{"compound": "Cu₂Ge", "space_group": "I4/mmm, no. 139", "method": "r2SCAN", "mean Bader basin volume V_Bader of Cu [Å^3]": 12.1, "mean Bader basin volume V_Bader of Ge [Å^3]": 15.4}
{"compound": "MnPd₂Si", "space_group": "Cmcm, no. 63", "method": "r2SCAN", "imaginary part of the interband dielectric function at 0.5 eV": 27, "imaginary part of the interband dielectric function at 0.75 eV": 29, "imaginary part of the interband dielectric function at 1 eV": 25, "imaginary part of the interband dielectric function at 1.25 eV": 24, "imaginary part of the interband dielectric function at 1.5 eV": 20, "imaginary part of the interband dielectric function at 2 eV": 18}
{"compound": "IrNiSrAs₂", "space_group": "I-4m2, no. 119", "method": "r2SCAN", "m(Ni) [μB]": 0.59, "m(Ir) [μB]": 0.26}
{"compound": "Ga₈InFr₃", "space_group": "I-4m2, no. 119", "method": "r2SCAN", "minimum Ga–Ga interatomic distance [Å]": 2.46, "nearest-neighbour bond length d(In–Ga) [Å]": 2.77, "nearest-neighbour bond length d(Fr–Ga) [Å]": 3.81, "minimum Fr–Fr interatomic distance [Å]": 3.82}
{"compound": "Zn₃AgCo₂", "space_group": "Cmmm, no. 65", "method": "r2SCAN", "m(Co) [μB]": 1.65}
{"compound": "SnZnCo₂", "space_group": "P4/mmm, no. 123", "method": "r2SCAN", "mean atomic volume [Å3/atom]": 13.5}
{"compound": "YZnGa5", "space_group": "P4/mmm", "method": "r2SCAN", "imaginary part of the interband dielectric function at 3 eV": 12, "imaginary part of the interband dielectric function at 5 eV": 7.0}
{"compound": "GaRh₂", "space_group": "I4/mmm, no. 139", "method": "r2SCAN", "ħω_p (intraband, unscreened) [eV]": 5.54, "lowest unscreened intraband plasma energy over electric-field directions [eV]": 4.50, "energy of the lowest plasmon mode [eV]": 17.13, "plasmonic FOM (−Re ε/Im ε) at 633 nm": 0.12, "fraction of incident sunlight absorbed by an opaque specimen [%]": 35, "VLT (10 nm film) [%]": 19}